MgIrCuAl in F-43m, no. 216, neutral iridium-on-copper antisite, 32-atom host supercell, chemical potentials taken from the elemental phases by PBEsol (remark: doubtful) => E_f -1.0 eV
Tl2SeBr6 in I4/m, no. 87, neutral thallium vacancy, 36-atom host supercell, chemical potentials taken from the elemental phases by LDA (remark: doubtful: it includes the strain energy of another functional's geometry) => E_f 2.6 eV